Computed values

Sr₂OTe in P4/nmm, #129
functional: diffusion Monte Carlo on cohesion (with LDA's fixed nodes)
DMC cohesive energy: 4.58 eV atom⁻¹

GdHg₃ in P6₃/mmc, #194
functional: PBEsol
E_f: -0.5 eV atom⁻¹

(101̄4)-oriented Tc₄Co₁₁Ge₅ surface in R3̄m, #166
functional: r²SCAN
surface energy: 2.0 J m-2

Ag2CdSnTe4 in I-42m
functional: r2SCAN+rVV10
E_f: -0.2 eV atom⁻¹

ThCo₂H₆ in P6/mmm, #191
functional: r²SCAN
E_f: -0.3 eV atom⁻¹

beta-dicalcium silicate
functional: r2SCAN0
E_f: -3.4 eV atom⁻¹
measured: formation enthalpy = -538 kcal/mol (β, single crystal, 298 K)

(110)-oriented α-silver antimony sulfide surface in C2/c, #15
functional: r2SCAN+rVV10
surface energy: 0.5 J m-2

Li₂Mg₃Si₂ in R3m, #160
functional: r²SCAN
magnetic moment: 0.0 μ_B/atom

half-Heusler ScAuPb
functional: the relaxation of a second structure type (r2SCAN)
ΔEg (DFT, original → ZrBeSi-type structure): -0.15 eV
volume difference of the ZrBeSi-type polymorph relative to the original structure: -7.3 %

YCrN₂ in Pnma, #62
functional: PBEsol+DMFT at 600 K, paramagnetic
DMFT instantaneous local magnetic moment: 2.747 μB
long-time local moment from DMFT: 2.28 μB
gap in the paramagnetic DMFT spectral function: 0.0 eV

B2 CoGa in Pm-3m
functional: r²SCAN
maximum on-site magnetic moment: 0.73 μB
Js: 0.00 T
absolute value of the spin polarization at EF: 0.00 %
energy by which FM order is favored over the best competing order: -40 meV per magnetic atom

Cu₂CdSiSeS₃ in Cm, #8
functional: HSE06
computed E_gap: 2.1 eV

LiScSe₂ in R3̄m, #166
functional: the RPA on the volume (on r2SCAN's orbitals)
equilibrium volume V0 within the random phase approximation (RPA): 20.28 Å³/atom

rosiaite-type calcium metaantimonate
functional: diffusion Monte Carlo on cohesion (with LDA's fixed nodes, against r2SCAN)
cohesive energy correction ΔE_coh from diffusion quantum Monte Carlo: 0.09 eV atom⁻¹

(210)-oriented Fe₁₃Ga₃ surface in Pm3̄m, #221
functional: r²SCAN
surface energy: 2.2 J m-2

Fe₅Ga₃Ge₂ in P4/mmm, #123
functional: r²SCAN
computed E_gap: 0.0 eV

Ba₃Fe₂O₆ in Cmce, #64, double counting: following, bands: pbesol, kelvin: 600
functional: PBEsol+DMFT at 600 K, paramagnetic
PM-phase electronic gap within DMFT: 3.75 eV
maximum persistent local moment μ_loc (one Cartesian component, paramagnetic DMFT): 4.62 μB
largest DMFT instantaneous on-site magnetic moment (z component): 4.65 μB

Zr3Cr2Ga6 in Pmmn
functional: r²SCAN
E_f: -0.5 eV atom⁻¹

Ca₅Y₃Se₈ in R3̄m, #166
functional: r2SCAN+rVV10
cell volume per atom: 25 Å³/atom

Cu3Be in P4/mmm, (103) surface
functional: r²SCAN
surface energy: 1.9 J m-2

Cu₄Te₃S in Pmm2, #25
functional: r2SCAN+rVV10
E_f: -0.1 eV atom⁻¹

BaSr3Si4O12 in C2
functional: HSE06
computed E_gap: 6.3 eV

La5AgS8 in I-4, (211) surface
functional: r²SCAN
surface energy: 0.6 J m-2

Al₄C₂SeS in I4̄, #82
functional: HSE06
computed E_gap: 2.3 eV